Computed values

layered hexagonal AlN co-doped with 16.7 cat% Mg and 8.33 cat% Ta, held flat, clamped to the wurtzite phase's (0001) plane at +3% biaxial strain, one quasi-random Al36Mg8Ta4N48 cell by DFT-LDA (remark: not checked against measurements) -> energy difference from the wurtzite film, E − E_film(wurtzite) 87.5 meV per formula unit
O vacancy near the amorphous HfO2/amorphous InGa3Zn2O8 interface, 6.3 Å into the amorphous InGa3Zn2O8 from interface 1, total charge 0, reaction: the O vacancy + H2 → 2 H on its cations by HSE06 hybrid DFT (remark: one path at one site in one model; an end point may not be fully relaxed; the path dips below its start; not checked against measurements) -> forward reaction barrier 0.71 eV, E_FS − E_IS -0.57 eV